Calculated properties

Calculations on Mg5Pd4Ni (P4/mmm, tetragonal) with DFT (LDA) (remark: doubtful) yield a density of states N(E) averaged over approximately EF ± 0.2 eV of 0.338 states/eV per atom. Calculations on a (10-10)-oriented surface of La2Pd3Zn6 (P-62m, hexagonal) (19.8 Å film) with DFT-PBEsol yield a density of states N(E) averaged over approximately EF ± 0.2 eV of 0.501 states/eV per atom. With r2SCAN+rVV10, we obtain for a (001)-oriented surface of Co4Ni5 (I4/mmm, tetragonal) (3.5 Å film) a density of states N(E) averaged over approximately EF ± 0.2 eV of 0.961 states/eV per atom, a spin polarisation near the Fermi level of -74.28 % and a maximum local spin moment of 2.108 μB. With DFT-PBEsol, we obtain for a (100)-oriented surface of La3Co2Si2N3 (I4/mmm, tetragonal) (5.7 Å film) a density of states N(E) averaged over approximately EF ± 0.2 eV of 0.603 states/eV per atom. With DFT-PBEsol, we obtain for FeCoNi3 (I4mm, tetragonal) a density of states N(E) averaged over approximately EF ± 0.2 eV of 1.138 states/eV per atom, a spin polarisation near the Fermi level of -66.08 %, a G_Hill of 98.36 GPa, a Hill-averaged Young's modulus of 256.9 GPa, an elastic tensor component C11 of 395.7 GPa and an elastic tensor component C12 of 93.30 GPa. Calculations on a (10-10)-oriented surface of Sc2Rh4ZnSn (R-3m, rhombohedral) (5.1 Å film) with DFT-r2SCAN yield a density of states N(E) averaged over approximately EF ± 0.2 eV of 0.538 states/eV per atom. Calculations on a (11-20)-oriented surface of Co3Al (P-6m2, hexagonal) (7.7 Å film) with DFT-r2SCAN yield a density of states N(E) averaged over approximately EF ± 0.2 eV of 0.756 states/eV per atom, a spin polarisation near the Fermi level of -40.64 % and a maximum local spin moment of 2.059 μB. With r2SCAN+rVV10, we obtain for a (110)-oriented surface of Ta8Co (I4/mmm, tetragonal) (20.3 Å film) a density of states N(E) averaged over approximately EF ± 0.2 eV of 0.909 states/eV per atom. With SOGGA, we obtain for the (010) surface of CsO3 (P21/c) (9.0 Å film) (remark: doubtful: the cell's symmetry or starting geometry may have kept it from a lower structure) a density of states N(E) averaged over approximately EF ± 0.2 eV of 0.666 states/eV per atom. With DFT-PBEsol, we obtain for a (010)-oriented surface of Fe2PtNi4 (Cm, monoclinic) (3.9 Å film) a density of states N(E) averaged over approximately EF ± 0.2 eV of 1.128 states/eV per atom, a spin polarisation near the Fermi level of -63.95 % and a maximum local spin moment of 3.032 μB. Calculations on the (010) surface of Hf5Zr2N2 (C2/m) (8.8 Å film) with DFT-HSE06 yield a density of states N(E) averaged over approximately EF ± 0.2 eV of 0.510 states/eV per atom. With DFT (LDA), we obtain for a (110)-oriented surface of TaCu5 (P4/mmm, tetragonal) (5.7 Å film) (remark: doubtful) a density of states N(E) averaged over approximately EF ± 0.2 eV of 0.515 states/eV per atom. With DFT-r2SCAN, we obtain for a thin film exposing the (110) face of RuCuZn2 (about 8 Å thick, with Ag for the outermost Cu) a density of states N(E) averaged over approximately EF ± 0.2 eV of 0.473 states/eV per atom. Calculations on a (11-20)-oriented surface of Zr2InN (R-3m, rhombohedral) (9.8 Å film) with DFT-r2SCAN yield a density of states N(E) averaged over approximately EF ± 0.2 eV of 0.425 states/eV per atom. Calculations on the (100) surface of TaFePt2 (I4/mmm) (7.7 Å film) with v2-sregTM yield a density of states N(E) averaged over approximately EF ± 0.2 eV of 0.938 states/eV per atom, a spin polarisation near the Fermi level of -11.06 % and a maximum local spin moment of 2.911 μB. Calculations on a (10-10)-oriented surface of PtCu2 (P-3m1, trigonal) (9.2 Å film) with DFT-HSE06 yield a density of states N(E) averaged over approximately EF ± 0.2 eV of 0.316 states/eV per atom. With DFT-r2SCAN, we obtain for a (110)-oriented surface of Cu3GeO4 (Pmn2_1, orthorhombic) (8.3 Å film) (remark: doubtful: the average over energy may be far from the value at the Fermi level itself, and can even change the other way) a density of states N(E) averaged over approximately EF ± 0.2 eV of 0.234 states/eV per atom. With r2SCAN+rVV10, we obtain for a (110)-oriented surface of Y3PdCu2 (P4/mmm, tetragonal) (7.3 Å film) a density of states N(E) averaged over approximately EF ± 0.2 eV of 0.781 states/eV per atom. With vdW-DF3-opt1, we obtain for a (010)-oriented surface of Nb5Ge (Cmmm, orthorhombic) (6.8 Å film) a density of states N(E) averaged over approximately EF ± 0.2 eV of 1.151 states/eV per atom. Calculations on a (11-20)-oriented surface of La2BiTe (R-3m, rhombohedral) (9.2 Å film) with DFT-HSE06 yield a density of states N(E) averaged over approximately EF ± 0.2 eV of 0.464 states/eV per atom. Calculations on LaIrGa3 (I4mm) with BLYP yield a density of states N(E) averaged over approximately EF ± 0.2 eV of 0.588 states/eV per atom. With DFT-r2SCAN, we obtain for the (110) surface of ZrTiCoPd (P4mm) (8.3 Å film) a density of states N(E) averaged over approximately EF ± 0.2 eV of 0.829 states/eV per atom. Calculations on a (100)-oriented surface of In8Se (I4/mmm, tetragonal) (11.3 Å film) with DFT-HSE06 (remark: doubtful) yield a density of states N(E) averaged over approximately EF ± 0.2 eV of 0.384 states/eV per atom. Calculations on a (110)-oriented surface of RhPt5 (P4/mmm, tetragonal) (3.9 Å film) with r2SCAN+SOC (remark: doubtful) yield a density of states N(E) averaged over approximately EF ± 0.2 eV of 1.593 states/eV per atom. With DFT-HSE06, we obtain for the (010) surface of Ni6GaAl5 (Cmmm) (6.1 Å film) (remark: doubtful) a density of states N(E) averaged over approximately EF ± 0.2 eV of 0.327 states/eV per atom. With HSEsol, we obtain for a (110)-oriented surface of Fe2Pt3Ni (P4/mmm, tetragonal) (3.8 Å film) a density of states N(E) averaged over approximately EF ± 0.2 eV of 0.322 states/eV per atom, a spin polarisation near the Fermi level of -34.56 % and a maximum local spin moment of 3.647 μB. With DFT-HSE06, we obtain for Ti4Fe (I4/m, tetragonal) a density of states N(E) averaged over approximately EF ± 0.2 eV of 0.861 states/eV per atom. With DFT-r2SCAN, we obtain for a (110)-oriented surface of La2Ni (C2/m, monoclinic) (14.0 Å film) a density of states N(E) averaged over approximately EF ± 0.2 eV of 1.211 states/eV per atom. With optB88-vdW, we obtain for the (100) surface of SrPd2InSi (P4/nmm) (8.7 Å film) a density of states N(E) averaged over approximately EF ± 0.2 eV of 0.684 states/eV per atom. With DFT (LDA), we obtain for a (110)-oriented surface of Zr3Fe2Cu (P4/mmm, tetragonal) (8.8 Å film) a density of states N(E) averaged over approximately EF ± 0.2 eV of 0.868 states/eV per atom. Calculations on the (110) surface of Mg3PtAu2 (P4/mmm) (9.0 Å film) with WC (remark: doubtful) yield a density of states N(E) averaged over approximately EF ± 0.2 eV of 0.392 states/eV per atom. With DFT-HSE06, we obtain for a (10-10)-oriented surface of PtAl4Si (R-3m, rhombohedral) (3.7 Å film) a density of states N(E) averaged over approximately EF ± 0.2 eV of 0.273 states/eV per atom.